- NbP2Sc (P4/mmm): OFR2 formation energy from the elements -1.1 eV per atom
- CaAuAl4Ge2 (R-3m): OFR2 (remark: doubtful: it includes the strain energy of another functional's geometry) formation energy from the elements -0.5 eV per atom
- WAs2 (C2/m): WC (remark: doubtful: it includes the strain energy of another functional's geometry) formation energy from the elements -0.1 eV per atom
- C7GeSn8 (P-4): GGA-PBEsol formation energy from the elements 0.8 eV per atom
- BaLaMnO4 (I4mm): r²SCAN formation energy from the elements -3.0 eV per atom
- Cd2F5K (Immm): PET-MAD-S 1.6 (machine-learned potential) formation energy from the elements -2.6 eV per atom
- GaLaO3 (Pm-3m): r2SCAN+D3(BJ) formation energy from the elements -3.0 eV per atom
- MgPbSnTe4Zn (P2/m): BEEF-vdW (remark: doubtful: it includes the strain energy of another functional's geometry) formation energy from the elements -0.4 eV per atom
- C6Si2Ta3Zr (P3m1): HSE (remark: doubtful: it includes the strain energy of another functional's geometry) formation energy from the elements 0.0 eV per atom
- As4B8N3Sb (P3m1): MACE-MPA-0 (machine-learned potential) formation energy from the elements 0.3 eV per atom
- Al4Co3Pt (P4/mmm): PET-OMat-S (machine-learned potential) formation energy from the elements -0.7 eV per atom
- InPt2Pu2 (P4/mbm): r²SCAN (remark: not the ground state) formation energy from the elements -1.0 eV per atom
- I6NbV (P-31m): rev-vdW-DF2 formation energy from the elements -0.8 eV per atom
- Ni2Pb2Sr (I4/mmm): r²SCAN formation energy from the elements -0.2 eV per atom
- AlFe2GaRh2Ti2 (P-4m2): BEEF-vdW formation energy from the elements -0.7 eV per atom
- Bi4TiZr3 (P3m1): rSCAN formation energy from the elements -0.3 eV per atom
- Al6As4NP (Pm): GGA-PBEsol formation energy from the elements -0.5 eV per atom
- Mg2Pb2Se5Sn (I4/mmm): PET-OMAD-S (machine-learned potential) formation energy from the elements -0.7 eV per atom
- C3NbTaV2 (R3m): GGA-PBEsol formation energy from the elements -0.5 eV per atom
- Ir8Li3CuGe4 (I4/mmm): GGA-PBEsol formation energy from the elements -0.2 eV per atom
- BaPd2S4 (P21/m): MACE-MPA-0 (machine-learned potential) formation energy from the elements -0.8 eV per atom
- GaInSe3TeZn (P1), P1 site ordering, fraction of unlike pairs = 50%: PET-OMat-S (machine-learned potential) formation energy from the elements -0.5 eV per atom
- CaNi8Sn4Sr (I422): TPSS (remark: doubtful: it includes the strain energy of another functional's geometry) formation energy from the elements -0.3 eV per atom
- C5MoTa3V (Cm): GGA-PBEsol formation energy from the elements -0.5 eV per atom